DFT results

[DFT (LDA)] rhombohedral PdIn (R-3m, no. 166): density of states within about 0.4 eV of the Fermi level = 0.344 states/eV per atom